First-principles data

| formula | symmetry | case | theory | remark | enthalpy of formation [eV atom⁻¹] |
|---|---|---|---|---|---|
| Li$_2$NbBiO$_6$ | R3 | R3 chemical order, 54% hetero-pairs | MACE-MPA-0+D3(BJ) (machine-learned potential) | - | -1.97 |
| AgP2VSe6 | C2 | - | rSCAN | doubtful: it includes the strain energy of another functional's geometry | -0.37 |
| Pd2Au3In2Ge3 | P2/m | - | PBE | doubtful: it includes the strain energy of another functional's geometry | -0.08 |
| ordered Zr$_{0.5}$Hf$_{0.5}$O$_2$ | P2$_1$ | - | LDA | - | -4.07 |
| ordered In$_{0.25}$Ga$_{0.75}$Te$_{0.5}$Se$_{0.5}$ | P3m1 | - | PBEsol+D3(BJ) | doubtful: it includes the strain energy of another functional's geometry | -0.34 |
| ZnSn$_4$S$_5$ | I4/mmm | - | PBE | - | -0.42 |
| CrFeAs$_2$ | Pmc2$_1$ | - | PBEsol | - | -0.25 |
| InGa3As2Sb2 | R3m | - | PET-MAD-S 1.6 (machine-learned potential) | - | -0.30 |
| TaTiC$_2$ | P4/mmm | - | PBE | - | -0.83 |
| Zr$_3$V$_3$C$_4$ | P3m1 | - | PET-OMat-S (machine-learned potential) | - | -0.45 |
| Ge$_2$BiSbTe$_5$ | P1 | P1 chemical order, 33% hetero-pairs | LDA | doubtful: it includes the strain energy of another functional's geometry | -0.08 |
| V$_2$Mn$_5$SbO$_{12}$ | C2/m | - | PBE+U | - | -2.05 |